First-principles data

NaPrZn$_{7}$Al (Pmm2, no. 25) | r²SCAN (remark: 4f moments left out) | magnetization M 0.0 Bohr magnetons per atom
Pm$_{6}$CdIn$_{5}$ (Immm, no. 71) | r²SCAN (remark: 4f moments left out) | magnetization M 0.0 Bohr magnetons per atom
CdZrN$_{2}$ (P3m1, no. 156) | r²SCAN | magnetization M 0.0 Bohr magnetons per atom
Cr$_{2}$GeSeO$_{8}$ (Cmmm, no. 65) | r²SCAN+U | magnetization M 0.0 Bohr magnetons per atom
Li3PaO4 (I4/mmm) | HSE06 | magnetization M 0.0 Bohr magnetons per atom
yavapaiite-type BaGe(PO$_{4}$)$_{2}$ | r²SCAN+U | magnetization M 0.0 Bohr magnetons per atom
CrFeSi$_{2}$ (P2$_{1}$, no. 4) | r²SCAN (remark: the magnetic order is undecided) | magnetization M 0.0 Bohr magnetons per atom
hP12-tungsten diboride (P6$_{3}$/mmc, no. 194) | r²SCAN | magnetization M 0.0 Bohr magnetons per atom
Na$_{3}$SiTe$_{3}$ (P2$_{1}$/c, no. 14) | r²SCAN | magnetization M 0.0 Bohr magnetons per atom
Y2Ni4GaSi3 (P-4m2) | r²SCAN | magnetization M 0.0 Bohr magnetons per atom
Sr$_{3}$AlO$_{4}$F (I4/mcm, no. 140) | r²SCAN | magnetization M 0.0 Bohr magnetons per atom
Sr$_{2}$Cu$_{2}$ZnO$_{2}$S$_{2}$ (I4/mmm, no. 139) | HSEsol | magnetization M 0.0 Bohr magnetons per atom
half-Heusler YNiBi | r²SCAN+rVV10 | magnetization M 0.0 Bohr magnetons per atom
Sc2IrIn (Fm-3m) | r²SCAN | magnetization M 0.0 Bohr magnetons per atom
MgV$_{5}$O$_{10}$ (P1, no. 1) | r²SCAN+U | magnetization M 0.4 Bohr magnetons per atom
HoPt$_{4}$B (P6/mmm, no. 191) | r²SCAN (remark: 4f moments left out) | magnetization M 0.0 Bohr magnetons per atom
SrAg$_{6}$Si$_{2}$ (P4/mmm, no. 123) | r²SCAN | magnetization M 0.0 Bohr magnetons per atom
Cd$_{2}$Zn$_{2}$Te$_{3}$Se (C2, no. 5) | r²SCANh | magnetization M 0.0 Bohr magnetons per atom
Ba2Sr3Nb10O30 (P1) | r²SCAN | magnetization M 0.0 Bohr magnetons per atom
SrAuGa (Imm2, no. 44) | r²SCAN | magnetization M 0.0 Bohr magnetons per atom
ordered Ga$_{0.75}$Al$_{0.25}$N (Pmn2$_{1}$, no. 31) | r²SCAN | magnetization M 0.0 Bohr magnetons per atom
Cu$_{3}$SiTe$_{4}$ (I$\bar{4}$2m, no. 121) | r²SCAN | magnetization M 0.0 Bohr magnetons per atom
As$_{2}$SO$_{6}$ (P2$_{1}$2$_{1}$2, no. 18) | r²SCAN+rVV10 | magnetization M 0.0 Bohr magnetons per atom
Sr$_{2}$ZnMoO$_{6}$ (P2$_{1}$/c, no. 14) | r²SCAN | magnetization M 0.0 Bohr magnetons per atom
CuMg$_{4}$O$_{5}$ (I4/mmm, no. 139) | r²SCAN (remark: the magnetic order is undecided) | magnetization M 0.1 Bohr magnetons per atom
Ta$_{2}$Te$_{3}$ (C2/m, no. 12) | vdW-DF3-opt2 | magnetization M 0.0 Bohr magnetons per atom
CsP$_{3}$O$_{8}$ (P$\bar{1}$, no. 2) | r²SCAN | magnetization M 0.0 Bohr magnetons per atom
AgBi3 (Imm2) | r²SCAN | magnetization M 0.0 Bohr magnetons per atom
SrAgBi (P63/mmc) | PBEsol | magnetization M 0.0 Bohr magnetons per atom
CaCu$_{3}$Ge$_{2}$ (C2/m, no. 12) | r²SCAN | magnetization M 0.0 Bohr magnetons per atom
BeAl2O4 (Pnma) | r²SCANh | magnetization M 0.0 Bohr magnetons per atom
titanium dioxide(B) | r²SCAN | magnetization M 0.0 Bohr magnetons per atom